DFT results

Within GGA-PBEsol, Cd2Ag3CuGe2S4Se4 (space group No. 5) is found to have a ΔH_mix relative to Cu2CdGeS2Se2 (Fmm2) and Ag2CdGeS2Se2 (Fmm2) of 3.658 meV/atom.